[DFT (r2SCAN)] TaCuAl in Amm2: magnetic moment = 0.0 μB per atom
[DFT (r2SCAN)] NiCrO4 in Cmcm: magnetic moment = 0.0 μB per atom
[DFT (r2SCAN)] rhombohedral Lu2Co3Al in R-3m, #166 (remark: the magnetic order is undecided): magnetic moment = 0.6 μB per atom
[hybrid DFT (HSE06)] CaNb2O6 in Pbcn: magnetic moment = 0.0 μB per atom
[r2SCAN+rVV10] Te4O9 in R-3: magnetic moment = 0.0 μB per atom
[r2SCAN+rVV10] monoclinic AcBi3S6 in P2_1/m, #11: magnetic moment = 0.0 μB per atom
[DFT (r2SCAN)] tetragonal Y5GeSe4 in I4/m, #87: magnetic moment = 0.0 μB per atom
[OFR2] Mn2Si in I4/mmm: magnetic moment = 0.0 μB per atom
[DFT (r2SCAN)] ScCo in Pm-3m: magnetic moment = 0.0 μB per atom
[DFT (r2SCAN)] orthorhombic Sr2BN2Cl in Pnma, #62: magnetic moment = 0.0 μB per atom
[DFT (r2SCAN)] hexagonal NbVB4 in P6/mmm, #191: magnetic moment = 0.0 μB per atom
[DFT (r2SCAN)] trigonal BaHf(PO4)2 in P-3m1, #164: magnetic moment = 0.0 μB per atom